DFT results

Compound, Space group, Method, Electric field gradient V_zz at Te [×10²¹ V/m²], EFG asymmetry (Te)
KTlTeSe4, Cm, r2SCAN+rVV10, -101, 0.02